bilayer of GaSe-type Ga2SSe (Se-Ga-Ga-S from the bottom) on ZrS2 sliding from AbC AccA to AbC BaaB stacking, atomic planes listed from the bottom, A/B/C for anions, layers strained to share one in-plane unit cell by r2SCAN+rVV10 (remark: not checked against measurements) => lattice constant 3.670 Å, biaxial strain in the ZrS2 layer -0.18 %, biaxial strain of the GaSe-type Ga2SSe (Se-Ga-Ga-S from the bottom) layer 0.16 %, magnitude of the electrostatic potential step across a lone GaSe-type Ga2SSe layer on this lattice 0.215 V, change in the potential step ΔV = V(vacuum above) − V(vacuum below) -66.5 mV, switchable 2D polarization (half the absolute change in out-of-plane dipole moment per unit area) 0.294 pC/m
a CuInP2S6-type monolayer of AgInP2Se6, relaxed from a polar start, dipole pointing down by PBEsol (remark: not checked against measurements; it has no polar well) => lattice constant 6.446 Å, thickness t between the top and bottom planes of atoms 3.52 Å, V(top vacuum) − V(bottom vacuum) 0.000 V
a bilayer of MoSiGeN4 (N-Ge-N-Mo-N-Si-N from the bottom) on MoSi2N4 sliding from AbBcBbA BaAcAaB to AbBcBbA CbBaBbC stacking, sites lettered from the bottom, anions in capitals, strained to a common lattice by rev-vdW-DF2 (remark: not checked against measurements) => lattice constant 2.928 Å, change in the potential step ΔV = V(vacuum above) − V(vacuum below) -84.2 mV, switchable 2D polarization (half the absolute change in out-of-plane dipole moment per unit area) 0.373 pC/m, peak interlayer shear stress (out of AbBcBbA BaAcAaB stacking) 999 MPa
WSSe homobilayer with atomic sequence S-W-Se-Se-W-S from the bottom, on the sliding pathway from AbA BcB to AbA CaC, layers pressed together at 4 GPa, registry given from bottom to top, anions as capital letters by r2SCAN+rVV10 (remark: not checked against measurements) => lattice constant (fixed at the monolayer value) 3.237 Å, absolute electrostatic potential step across an isolated WSSe layer on this lattice 0.716 V, change in the potential step ΔV = V(vacuum above) − V(vacuum below) 152.5 mV, switchable 2D polarization (half the absolute change in out-of-plane dipole moment per unit area) 0.675 pC/m, barrier height along the sliding path 33.88 meV per unit cell, area-normalized sliding barrier 3.734 meV/Å²
ZrSSe/ZrSe2 van der Waals bilayer sliding from AbC AbC to AbC BcA stacking, upper ZrSSe layer with S facing ZrSe2, Se facing vacuum and Zr in between, atomic planes listed from the bottom, A/B/C for anions, layers strained to share one in-plane unit cell by LDA (remark: not checked against measurements) => lattice constant 3.682 Å
bilayer of H-MoSTe (S-Mo-Te from the bottom) sliding from AbA BcB to AbA CaC stacking, stacking sequence read from the bottom up, capital letters denote anions by rev-vdW-DF2 (remark: not checked against measurements) => lattice constant (fixed at the monolayer value) 3.342 Å
6-layer WS2 stacked AbA BcB CaC BcB CaC BcB from bottom to top, stacking sequence read from the bottom up, capital letters denote anions by r2SCAN+rVV10 => lattice constant (fixed at the monolayer value) 3.173 Å, dipole potential step (upper vacuum relative to lower vacuum) -54.9 mV, vertical electric polarisation P_2D (upwards taken as positive) -0.486 pC/m